Computed values

monoclinic SiP2O7 (001) surface, O-terminated, with P beneath
functional: r²SCAN
change in distance of the outermost O atoms from the slab midplane on relaxation: 0.80 Å

harmunite (Fe2CaO4), (001) facet, O-terminated, with O and Ca beneath
functional: r²SCAN+U
change in distance of the outermost O atoms from the slab midplane on relaxation: -0.10 Å

Ga5Ba6O (10-11) surface in R-3c, terminated by half a layer of O, with Ga beneath
functional: r²SCAN
change in distance of the outermost O atoms from the slab midplane on relaxation: -0.59 Å

TiZrPb2O6 (010) surface in Cm, terminated by half a layer of O, with Pb2ZrTiO2 beneath
functional: r²SCAN
change in distance of the outermost O atoms from the slab midplane on relaxation: -0.48 Å